A P-for-Si substitution in tetragonal zirconium silicate [No. 141] (charge 0, spin 1/2, about Cs symmetry, nucleus: O with 1 Si at 1.61 Å and 2 Zr at 2.19 Å, 2.19 Å from the atom with the most spin) was studied in DFT-HSE06 (remark: this charge is never the stable one), where its ¹⁷O isotropic hyperfine coupling constant equals 6.58 MHz, its anisotropic ¹⁷O hyperfine coupling constant b (A∥ = a + 2b) equals -1.79 MHz, its ∫(ρ↑ − ρ↓) dV over the atom's Voronoi cell equals 0.040 electrons, its s-orbital spin population in the atom's PAW sphere equals -0.001 electrons and its p-projected spin magnetization within the atom's PAW sphere equals 0.001 electrons.

Within HSE06 ΔSCF on r2SCAN+rVV10 geometries, a C atom (in C7H11HfO2; bonded to H, 2 C and Hf; one of 4 alike) of the adsorbed product of the step O-Hf(MeCp)2(OMe)* + H2O → O-Hf(MeCp)(OH)(OMe)* + MeCpH (earlier: Hf(MeCp)2Me(OMe) binds at O-H and loses Me as CH4) on hydroxylated α-cristobalite SiO₂(101) (single silanols, 4.9 OH/nm²) (surface concentration Γ = 0.61 nm⁻²) (remark: not checked against measurements; the product may have lower forms) is found to have a core-level C 1s binding-energy shift (relative to C bonded to H, 2 C and Hf in gaseous Hf(MeCp)2Me(OMe), a mean over 4 such atoms) of 0.68 eV.

Within RPBE//r2SCAN+rVV10, the etch step (*Si)2(*SiH)Si(OH) + OH(g) → Si-O-Si, with the radical bridging the two atoms whose bond has parted (OH• breaking the Si-Si back bond) on Si(100)-(2×1), with one H on each dimer atom (1.18 nm² cell) (remark: not checked against measurements; the product isn't quite the equation's) is found to have an E_rxn at the lowest-energy site found, separated reactants → product of -2.08 eV.

The band of the bend of OH bonded to two Hf (the 2nd highest in wavenumber of 3 such; 3 modes per cell) at the reacting site after the step O-H* + O-MoO2Cl* → (O)2MoO2* + HCl (earlier: MoO2Cl2 binds at O-H and loses Cl as HCl) on hydroxylated monoclinic HfO2(001), with 7.6 bridging OH per nm² (1.1 nm² cell) was studied in DFT-PBEsol (remark: not checked against measurements; the product may have lower forms), where its integrated IR absorption intensity per cell, polarised along the surface normal equals 56 km/mol.

S diffusion along the symmetric tilt grain boundary of hcp Ru with boundary plane (112̄4) and tilt axis [11̄00] was studied in DFT-PBEsol (remark: the same calculation in r2SCAN missed its lab check; may depend on the cell's width), where its activation energy for migration of the S–vacancy pair on Ru sites along [224̄3̄] equals 1.56 eV.

Within RPBE//rev-vdW-DF2, the reaction Cu(hfac)(vtms)* → Cu(vtms)* + hfac* on Al-terminated θ-CuAl2(001) precovered with 1.6 hfac per nm² (1.83 nm² cell, hfac: hexafluoroacetylacetonate, vtms: vinyltrimethylsilane, SiC5H12) (remark: the layer rearranges into a higher form than its reference, and a lower one may exist) is found to have a transition-state energy relative to the gas-phase reactant of 1.32 eV.

Within r2SCAN+rVV10, zinc- and molybdenum-codoped wurtzite GaN, with 37.5% and 12.5% of cation sites occupied, respectively (unstressed, disorder represented by a single Ga₂₄Zn₁₈Mo₆N₄₈ quasirandom cell) is found to have a mean net Bader charge of Ga of 1.66 e, a mean net Bader charge of Zn of 1.13 e, a mean net Bader charge of Mo of 2.19 e and a mean net Bader charge of N of -1.53 e.

Interstitial Ru in α-Al2O3 [R-3c] (charge 0, spin 1, about S6 symmetry, nucleus: Ru with 2 Al at 2.20 Å and 6 O at 2.22 Å, part of the defect and with the most spin) was studied in PBEsol on HSE06 geometries (remark: transition-metal guests' couplings missed their lab check; the ground state is unsure; the orbital term is left out, and may be large), where its ¹⁰¹Ru Fermi-contact hyperfine parameter equals 74.1 MHz and its ¹⁰¹Ru anisotropic hyperfine constant b (A∥ = a + 2b) equals 5.33 MHz.

Within r2SCAN ΔSCF on HSE06 geometries, an In atom (bonded to 6 O at 2.09 to 2.41 Å; 3.0 Å from the defect's centre; 2.0 Å into the amorphous InGa3Zn2O8 from the interface) at a Ga vacancy with added H (charge -2; 3.0 Å into the amorphous InGa3Zn2O8 from the interface) in a stack of amorphous InGa₃Zn₂O₈ capped with amorphous HfO₂ (remark: atoms' shifts narrowly missed their lab check; one small model of the interface; includes a wider rearrangement of the stack; an unsure alignment) is found to have a ΔBE (In 3d, same atom, with defect minus without) of -0.45 eV.

Within harmonic transition-state theory on RPBE//rev-vdW-DF2, the reaction Al(CH3)3* → Al(CH3)2* + CH3* on Al-terminated Al3Ti(110) precovered with 6.4 I per nm² (1.4 nm² cell) (remark: the layer has a lower arrangement that the search missed; the layer rearranges into a higher form than its reference, and a lower one may exist) is found to have a log10 of the reactive uptake coefficient at 300 °C, excluding site blocking by the layer of -19.8.

An Os-for-Ga substitution in gallium phosphide (net magnetization 0 μB (q = +1), 1 μB (q = 0)) was studied in DFT-HSE06 (remark: such values missed their lab check), where its emission FWHM at 0 K for electron capture in charge state +1 equals 0.15 eV and its spectral width of the emission at T = 0 K (h⁺ capture, initial q = 0) equals 0.15 eV.

the reaction SiH3N(CH3)2* → SiH2N(CH3)2* + H* on Si-terminated IrSi(011) (axes b < a < c) precovered with 2.5 CH2CHCH2 per nm² (surface cell area 1.57 nm²) was studied in harmonic transition-state theory on RPBE//rev-vdW-DF2 (remark: the layer rearranges into a higher form than its reference, and a lower one may exist; it may split as it lands; may be too fast, as any rise to the separated fragments isn't counted; the reactant is unbound in this method, so this means little), where its log10 k_fwd (s⁻¹) at 200 °C equals 10.5, its log10 k_fwd (s⁻¹) at 300 °C equals 10.8 and its log10 k_fwd (s⁻¹) at 400 °C equals 11.0.

Si-Si bond cleavage in SiH(SiH₃)₂-SiH₃ (a cluster model of silicon) by F⁻ in aqueous solution (no further explicit waters, etchant at 1 mol/L, associative path) was studied in ωB97M-V/C-PCM//B3LYP-D4 (remark: this method missed its lab check; with so few waters the separated reactants lie too high, so the etchant seems too reactive), where its free energy of the pre-reaction complex with respect to the isolated reactants at 25 °C equals -3.5 kJ/mol, its relative Gibbs energy of TS1 (Si-F formation, 25 °C, separated reactants taken as zero) equals -1.4 kJ/mol, its G_rel of the intermediate (adduct, 25 °C, separated reactants as reference) equals -27.0 kJ/mol and its ΔG(separated reactants → product complex) at 25 °C equals 24.8 kJ/mol.

a SiH₃SiHSiH₃ surface species on the mixed Co–Si termination of CoSi(100) with cyclopentadienyl (Cp) preadsorbed at an areal density of 1.9 nm⁻² (surface cell area 1.56 nm²) was studied in rev-vdW-DF2, where its shortest Si–Co bond length between adsorbate and surface equals 2.29 Å, its minimum Si-Si bond length between adsorbate and surface equals 2.65 Å, its shortest H–Co bond length between adsorbate and surface equals 1.54 Å, its longest Si-H bond length in the adsorbate equals 1.82 Å and its longest Si–Si bond in the adsorbed species equals 2.42 Å.

Within optB86b-vdW, bilayer MoSSe with the S–S interface (Se–Mo–S/S–Mo–Se) and AbA BcB stacking (vertical pressure Pz = 1 GPa, site labels in bottom-up order, uppercase anions) (remark: not checked against measurements) is found to have a potential step (top vacuum minus bottom vacuum) of -88.3 mV, an interlayer shear phonon frequency with the layers treated as rigid of 23.2 cm^-1, a wavenumber of the rigid-layer breathing mode of 39.2 cm^-1, a valence band splitting at the K point (top two bands) of 92 meV and an avg. ESP at upper-layer atoms minus avg. ESP at lower-layer atoms of -86.1 mV.

Within DD-PBE0 on HSE06 geometries, a Ru-for-Ti substitution in tetragonal STO (charge 0, spin 1, about C1 symmetry, nucleus: Ti with 6 O at 1.87 to 2.04 Å, 3.92 Å from the atom with the most spin) (remark: some of the distortion may be the host's own) is found to have a ∫(ρ↑ − ρ↓) dV over the atom's Voronoi cell of 0.008 electrons.

Interstitial H in h-BN [P63/mmc] (net spin 0 μB at charge +1 and 1 μB at charge 0) was studied in DFT-HSE06 (remark: one charge is never the lowest (negative U)), where its ε(0/+) − Ev equals 3.61 eV and its Ec − ε(0/+) equals 1.93 eV.

a V_O–H pair near the monoclinic HfO₂(001)/amorphous SiO₂ heterointerface (depth in a-SiO₂ = 0.6 Å, relative to interface 1) was studied in TASK (remark: one site in one model; a metastable level in HSE06; the same calculation in HSE06 missed its lab check), where its trap energy above the monoclinic HfO₂ valence band, +1/0 transition equals 4.78 eV.

Within DFT-r2SCAN, polar orthorhombic (Pca21) ZrO2 with Sr on 6.25% of the cation sites and compensating vacancies on 3.12% of the O sites ((001) film at +2% biaxial strain, one quasi-random Zr30Sr2O62 cell, lowest unconstrained path found for polarization reversal in 32 formula units) (remark: not checked against measurements) is found to have an activation barrier for ferroelectric switching of 35.7 meV per formula unit.

Within DFT-PBEsol, Mg-Ta co-doped m-HfO₂ (P21/c), 3.12 cat% Mg and 6.25 cat% Ta (unstressed, disorder represented by a single Hf₂₉Ta₂MgO₆₄ quasirandom cell) (remark: not checked against measurements) is found to have a calculated E_gap (counting any defect levels) of 3.6 eV.

The P-P pair (P(Si)–P(Si)) in sinoite (disilicon dinitride oxide) (charge -2, atom: P with 3 N at 1.53 to 1.70 Å and 1 O at 1.60 Å, part of the defect) was studied in DFT-r2SCAN, where its P Bader charge q (ground state) equals 3.54 e.

Within ωB97M-V/SMD//B3LYP-D4, the second transition state in the aqueous cleavage of the Al-Sb bond of AlCl2(H2O)-SbH2 (a cluster model of AlSb) by HF (3 further explicit waters, etchant at 1 mol/L, a path on which the metal first binds the new group; at this point: Al-Sb breaks and 2 H transfers) is found to have an Al-Sb Wiberg bond order (bond to the leaving group) of 0.61, an IAO charge on the central Al atom of 1.04 e and a partial charge on the leaving antimony from intrinsic atomic orbital analysis of 0.11 e.

the reaction CH₂CH* + O* → C₂H₂* + OH* on the Rh(100) surface was studied in rev-vdW-DF2 (remark: not checked against measurements), where its ΔrE for separately adsorbed species equals -0.63 eV.

The reaction Cu(acac)* → Cu vacancy + Cu(acac)(g) at a top Cu atom (originally bonded to 3 Cl) on CuCl(110) (1.60 nm² surface cell) was studied in RPBE//r2SCAN+rVV10 (remark: not checked against measurements; the whole slab distorted, so it may not be the real surface), where its desorption energy of the volatile etch product equals 0.40 eV.